Simulation summary

According to r2SCAN+rVV10, the (010) surface of TaNi4Ga [C2/m] (11.7 Å film) has a near-Fermi-level density of states (DOS, window half-width ≈ 0.2 eV) of 0.658 states/eV per atom. At the optB88-vdW level, the Sc-Hf-Al compound Sc₄HfAl₂ [R3̄m] shows a near-Fermi-level density of states (DOS, window half-width ≈ 0.2 eV) of 1.138 states/eV per atom. At the GGA-PBEsol level, the (110) face of Mg-La-Y-Ag compound MgLaYAg [P4mm] (film thickness 10.6 Å) shows a near-Fermi-level density of states (DOS, window half-width ≈ 0.2 eV) of 1.090 states/eV per atom. According to BEEF-vdW, the (100) face of tantalum niobium arsenide TaNb₂As [I4̄] (film thickness 10.3 Å) has a near-Fermi-level density of states (DOS, window half-width ≈ 0.2 eV) of 0.811 states/eV per atom. At the GGA-PBEsol level, the (110) face of Mn-Co compound Mn₃Co [Fm3̄m] (film thickness 4.0 Å) (remark: doubtful) shows a near-Fermi-level density of states (DOS, window half-width ≈ 0.2 eV) of 1.229 states/eV per atom, a spin polarization ratio near the Fermi energy of 3.50 % and a max. atomic spin moment m_s of 2.989 μB. At the vdW-DF-cx level, the (101̄0) face of yttrium palladium arsenide Y₂PdAs₂ [P6₃mc] (film thickness 14.7 Å) shows a near-Fermi-level density of states (DOS, window half-width ≈ 0.2 eV) of 0.288 states/eV per atom. According to DFT-LDA, IrB3 [P63/mmc] has a near-Fermi-level density of states (DOS, window half-width ≈ 0.2 eV) of 0.416 states/eV per atom. At the r2SCAN+D3(BJ) level, the (001) surface of Sc6Ag5Sn [Immm] (14.4 Å film) shows a near-Fermi-level density of states (DOS, window half-width ≈ 0.2 eV) of 0.836 states/eV per atom. According to r2SCAN meta-GGA, RuPtNi2Al4 [P4mm] has a near-Fermi-level density of states (DOS, window half-width ≈ 0.2 eV) of 0.376 states/eV per atom. According to HISS, Pd2NiTe2 [Ibam] has a near-Fermi-level density of states (DOS, window half-width ≈ 0.2 eV) of 0.457 states/eV per atom. According to TASK, the (101) face of Sr-Ca compound Sr₈Ca [I4/mmm] (film thickness 10.6 Å) has a near-Fermi-level density of states (DOS, window half-width ≈ 0.2 eV) of 1.083 states/eV per atom. According to GGA-PBEsol, the (110) face of Y-Ir-Ni compound Y₂IrNi [Fm3̄m] (film thickness 7.1 Å) has a near-Fermi-level density of states (DOS, window half-width ≈ 0.2 eV) of 0.673 states/eV per atom. At the r2SCAN+rVV10 level, the (101̄1) face of yttrium iron silicide YFe₆Si₆ [P6/mmm] (film thickness 7.4 Å) shows a near-Fermi-level density of states (DOS, window half-width ≈ 0.2 eV) of 0.517 states/eV per atom, a spin polarization ratio near the Fermi energy of -12.88 % and a max. atomic spin moment m_s of 2.654 μB. At the r2SCAN meta-GGA level, the (112̄0) face of As1 Au1 C2 Ti4 [P6̄m2] (film thickness 7.7 Å) shows a near-Fermi-level density of states (DOS, window half-width ≈ 0.2 eV) of 0.582 states/eV per atom. According to HSE06 hybrid DFT, the Sr-Pt-Sn compound Sr₂PtSn₆ [P3̄m1] has a near-Fermi-level density of states (DOS, window half-width ≈ 0.2 eV) of 0.388 states/eV per atom. According to r2SCAN+rVV10, the (001) face of Mg-La-Ir compound Mg₄LaIr₂ [P4₂/mnm] (film thickness 10.0 Å) has a near-Fermi-level density of states (DOS, window half-width ≈ 0.2 eV) of 0.438 states/eV per atom.